Calculated properties

1. CoNiSi4 (R-3m), neutral Ni interstitial, 24-atom cell: PBE (remark: doubtful: the average over energy may be far from the value at the Fermi level itself, and can even change the other way) near-Fermi-level density of states (DOS, window half-width ≈ 0.4 eV) 0.212 states/eV per atom
2. FeCoNi (I4mm, #107), (100) surface plane, film 4.9 angstroms in thickness: PBEsol mean distance to the closest neighbouring atom 2.342 Å, slab thickness between the outermost nuclei 3.522 Å, separation of the closest pair of atoms 2.264 Å